ZrHf₃O₈ (Amm2); PBEsol; mean electron mass: 0.85 electron masses
SnGeSeTe (R3m), +1.12% shear deformation between [0001] and [11̄00]; PET-OMat-S (machine-learned potential); energy relative to the unstrained cell: 0.241 meV/atom; shear stress: 0.238 GPa
Cu₅Pt (P3̄m1); EAM (force field); bulk modulus: 138 GPa
InBP₂ (R3m), (0001)-plane biaxial strain: -2.4%; PBE; lattice constant a: 3.594 Å; lattice constant c: 19.16 Å; density: 4.360 g/cm³; mean distance to the nearest neighbour: 2.122 Å; shortest distance from P to its first shell of neighbours: 1.941 Å; longest distance from P to its first shell of neighbours: 2.161 Å
Pt3Zn3Ga2 (Pmm2); PET-OMAD-S (machine-learned potential); lowest optical phonon at the zone centre (negative if imaginary): 45.58 cm⁻¹
Al₄GeO₈ (C2/m); PBE; hole mass (harmonic mean over directions): 5.259 m_e
InAuI₄ (C2/m), pressure: 4 GPa; PBE+D3(BJ); longest distance from I to its first shell of neighbours: 3.002 Å; change in volume: -13.15 %
Hf₂LaKO₆ (I4̄2m), uniaxial strain ε = +3% along [001]; r²SCAN+D3(BJ); volume: 14 Å³ per atom